Computed values

Q: What does r2SCAN give for a Cl substitutional on O in orthorhombic VOF2 [Pnn2, orthorhombic] (substituted fraction x = 1/8)?
A: The net spin moment of the cell is 9 μB and the largest spin moment on one atom is 1.434 μB.

Task: estimate the PBEsol result for a neutral Rh monovacancy in rhombohedral RhCo2Al4 [R-3m, rhombohedral] (28 atoms per supercell, pure elements as reference).
Answer: formation energy 2.62 eV